Simulation summary

| formula | space group | case | functional | remark | result | experiment |
|---|---|---|---|---|---|---|
| Al$_{2}$CuSc$_{3}$ | #123 | - | PBEsol | - | density of states within about 0.4 eV of the Fermi energy 0.696 states/eV per atom; G$_{Hill}$ 46.14 GPa; E$_{VRH}$ 117.4 GPa; stiffness matrix element C11 128.2 GPa; stiffness matrix element C12 53.69 GPa; stiffness matrix element C13 76.22 GPa | - |
| Co (cobalt) | #166 | - | r²SCAN | - | density of states within about 0.4 eV of the Fermi energy 0.920 states/eV per atom; spin polarization around the Fermi energy -72.86 %; largest atomic spin magnetic moment 2.007 μB | Co (phase not stated): ordered moment = 1.71 μB (for Co, net of 3d and 4s parts, neutron diffraction) |
| Pt4Au5 | I4/mmm | neutral H interstitial, 27-atom cell | r2SCAN+rVV10+SOC | - | density of states within about 0.4 eV of the Fermi energy 0.606 states/eV per atom | - |
| AgAuMg$_{2}$ | #123 | neutral gold-on-silver antisite defect, calculated in a cell of 32 atoms | HSE06 | - | density of states within about 0.4 eV of the Fermi energy 0.246 states/eV per atom | - |
| AlRh$_{3}$La$_{2}$Si$_{4}$ | #115 | neutral silicon vacancy (site 2 of 3), calculated in a cell of 30 atoms | PBEsol | doubtful: the average over energy may be far from the value at the Fermi level itself, and can even change the other way | density of states within about 0.4 eV of the Fermi energy 0.572 states/eV per atom | - |
| CrMoNb$_{6}$ | #139 | manganese on the chromium site, on 1 of 4 sublattice sites | PBEsol | - | density of states within about 0.4 eV of the Fermi energy 1.070 states/eV per atom | - |
| AuMgBaSiGe | #20 | - | PBEsol | doubtful: it relaxed to a cell whose proportions differ from the given one's by over 8% | density of states within about 0.4 eV of the Fermi energy 0.279 states/eV per atom; mixing enthalpy with respect to I-4m2 BaMgAuSi$_{2}$ and I-4m2 BaMgAuGe$_{2}$ -0.894 meV atom⁻¹ | - |
| NiSr$_{3}$Ca | #42 | - | optB86b-vdW | - | density of states within about 0.4 eV of the Fermi energy 0.701 states/eV per atom | - |
| ScNi9Ge2 | P4/mmm | - | r²SCAN | - | density of states within about 0.4 eV of the Fermi energy 0.753 states/eV per atom | - |
| Au$_{4}$Co$_{16}$Ti$_{3}$Sc | #215 | - | r²SCAN | doubtful | density of states within about 0.4 eV of the Fermi energy 0.920 states/eV per atom; spin polarization around the Fermi energy -53.70 %; largest atomic spin magnetic moment 1.774 μB; mixing enthalpy with respect to F-43m TiCo$_{4}$Au and F-43m ScCo$_{4}$Au -2.341 meV atom⁻¹ | - |
| Bi$_{2}$SnPd$_{6}$ | #8 | aluminum on the tin site, on 1 of 4 sublattice sites | r²SCAN | - | density of states within about 0.4 eV of the Fermi energy 0.381 states/eV per atom | - |
| Ir7Ga | Fm-3m | Al substituting for Ga, 1 in 4 | r2SCAN+SOC | - | density of states within about 0.4 eV of the Fermi energy 0.806 states/eV per atom | - |